First-principles data

With SevenNet-0 (machine-learned potential), we obtain for Pb7STe6 (C2/m, #12) a lowest optical phonon at the zone centre (negative if imaginary) of 18.31 cm⁻¹.
Calculations on ZrPo (P6_3/mmc, #194) with r2SCAN yield a lowest optical phonon at the zone centre (negative if imaginary) of 92.34 cm⁻¹.
Calculations on RuAl4Ni5 (P3m1, #156) with PET-OMat-S (machine-learned potential) yield a lowest optical phonon at the zone centre (negative if imaginary) of 31.89 cm⁻¹.
With MACE-MPA-0+D3(BJ) (machine-learned potential), we obtain for BiSbOSe2 (Cmc2_1, #36) a lowest optical phonon at the zone centre (negative if imaginary) of -55.29 cm⁻¹.
Calculations on Ca3MgFe2O9 (P-3m1) with PET-OMat-S (machine-learned potential) yield a lowest optical phonon at the zone centre (negative if imaginary) of -159.3 cm⁻¹.
With SevenNet-0 (machine-learned potential), we obtain for W2Co2Ni3 (Cmmm) a lowest optical phonon at the zone centre (negative if imaginary) of -60.01 cm⁻¹.
With MACE-MPA-0 (machine-learned potential), we obtain for Na3Cu3Sb2Se2S6 (P1, #1) a lowest optical phonon at the zone centre (negative if imaginary) of 40.86 cm⁻¹.
Calculations on CdAg4As2 (R-3m) with PET-OMat-S (machine-learned potential) yield a lowest optical phonon at the zone centre (negative if imaginary) of 34.93 cm⁻¹.
Calculations on SnB2O3F2 (P31m) with LDA yield a lowest optical phonon at the zone centre (negative if imaginary) of 124.3 cm⁻¹.
With HSE06, we obtain for LiScSe2 (P3m1, #156) a lowest optical phonon at the zone centre (negative if imaginary) of 111.3 cm⁻¹.
Calculations on C40 CrSi2 (P6222) (-0.5% uniaxial strain along [0001]) with SevenNet-l3i5 (machine-learned potential) yield a lowest optical phonon at the zone centre (negative if imaginary) of 119.5 cm⁻¹.
With PET-OMat-S+D3(BJ) (machine-learned potential), we obtain for CH6BF4N3 (R3m, #160) (pressurized to 2 GPa) a lowest optical phonon at the zone centre (negative if imaginary) of 34.19 cm⁻¹.
Calculations on Ni2AuAl5 (P2, #3) with SevenNet-l3i5 (machine-learned potential) yield a lowest optical phonon at the zone centre (negative if imaginary) of 14.71 cm⁻¹.
With SevenNet-0+D3(BJ) (machine-learned potential), we obtain for C7H4Br2S (P2_1/m, #11) (remark: doubtful: it relaxed to a cell whose proportions differ from the given one's by over 8%) a lowest optical phonon at the zone centre (negative if imaginary) of 12.39 cm⁻¹.
With PET-OMat-S (machine-learned potential), we obtain for HfCr4In3 (P4/mmm, #123) a lowest optical phonon at the zone centre (negative if imaginary) of 68.59 cm⁻¹.
Calculations on ScBN2 (R3m, #160) with HSE06 yield a lowest optical phonon at the zone centre (negative if imaginary) of 143.4 cm⁻¹.